Calculated properties

1. Si substituting for Hf in a TiN(111)/monoclinic HfO<sub>2</sub>(001)/TiN(111) stack, 2.4 Å from the electrode's outermost atomic layer at interface 1, bonded to 6 O, 6.3×10¹³ cm⁻²: r²SCAN (remark: one site in one model; the defect moves or rebonds away from this site; another form of the defect shifts it differently; only its sign was checked against measurements) ΔΦ<sub>e</sub>, positive for increasing effective work function 0.22 eV